DFT results

ZnSc4N3 (zinc scandium nitride) (P6_3/mmc, No. 194) | r2SCAN | electrons per atom (filled shells, Zn 3d) 10 | band centre from the Fermi level (filled shells, Zn 3d) -6.89 eV | electrons per atom (filled shells, Sc 3d) 1.6 | band centre from the Fermi level (filled shells, Sc 3d) -3.04 eV | electrons per atom (filled shells, N 2p) 4.3 | band centre from the Fermi level (filled shells, N 2p) -3.86 eV
C22H30N4O12Zn3 (P-1, No. 2) | r2SCAN+rVV10 | distance to the next valence band 0.54 eV
NaTlMgF6 (sodium thallium magnesium fluoride) (P4_2nm, No. 102) | r2SCAN | theoretical least direct gap with spin-orbit coupling 4.20 eV
Ba-In compound Ba3In (P6_3/mmc, No. 194) | r2SCAN | site moments (Ba) 0.09 μB
Li3MnNbO6 (lithium manganese niobium oxide) (C2, No. 5) | r2SCAN+U | electron density of states mass 3.6 m_e | effective density of conduction states at 300 K 1.7e+20 per cm³ | distance to the next conduction band of its spin 0.15 eV | distance to the conduction bottom of the other spin 0.84 eV | hole mass 3.3 m_e | hole density of states mass 3.3 m_e
La3Rh4Sb4 (lanthanum rhodium antimonide) (Immm, No. 71) | r2SCAN | interband ε2 (0.5 eV) 32 | interband ε2 (0.75 eV) 26 | interband ε2 (1 eV) 20 | interband ε2 (1.25 eV) 19 | interband ε2 (1.5 eV) 19 | interband ε2 (2 eV) 18
Y4Ir2In5 (P2/m) | r2SCAN | formation energy -0.69 eV per atom
AgC3O4N (Pbca) | r2SCAN | bulk over shear modulus 2.89 | longitudinal sound speed 3.89 km/s | transverse sound speed 1.89 km/s | mean sound speed 2.12 km/s | Debye temperature 282 K | minimum lattice thermal conductivity 0.85 W/(m K)
Si2NCl5 (P2_1/c, No. 14) | r2SCAN+rVV10 | mean Bader charge (Si) 3.09 e | mean Bader charge (N) -2.36 e | mean Bader charge (Cl) -0.76 e
Li-Rh-In compound LiRhIn2 (Fm-3m, No. 225) | r2SCAN | interband ε2 (0.5 eV) 25 | interband ε2 (0.75 eV) 15 | interband ε2 (1 eV) 6.0 | interband ε2 (1.25 eV) 3.6 | interband ε2 (1.5 eV) 3.0 | interband ε2 (2 eV) 8.6
CsK5At6 (C2/m, No. 12) | r2SCAN+rVV10 | field gradient Vzz (Cs) 0.43 ×10²¹ V/m² | field gradient's asymmetry (Cs) 0.00 | quadrupole coupling size (Cs) 0.035 MHz | highest NQR line (Cs) 0.008 MHz
Y5Pt2Sb (yttrium platinum antimonide) (I4/mcm, No. 140) | r2SCAN | reflectance (450 nm) 36 % | reflectance (550 nm) 44 % | reflectance (633 nm) 52 % | reflectance (650 nm) 53 %
Cs2K2BeAs2 (cesium potassium beryllium arsenide) (R-3m, No. 166) | r2SCAN+rVV10 shifted to the HSE06 gap | refractive index at long wavelengths 2.22 | electronic permittivity 4.91 | refractive index at 589 nm 2.54 | birefringence at long wavelengths 0.175 | birefringence at 589 nm 0.358 | onset of direct absorption at 1 per μm 2.40 eV
Rh6ZnGa5 (Cmmm) | r2SCAN | unscreened plasma energy of free electrons 4.80 eV | least unscreened plasma energy over polarisations 4.73 eV | lowest plasmon 19.50 eV | sunlight absorbed by an opaque piece 48 % | daylight through a 10 nm film 27 % | width of hyperbolic range 0.00 eV
Hf2SnB (hafnium tin boride) (R-3m, No. 166) | r2SCAN | interband ε2 (3 eV) 16 | interband ε2 (5 eV) 7.2
Ag3UI2Br6 (C2/m, No. 12) | r2SCAN+U | distance to the next valence band of its spin 0.06 eV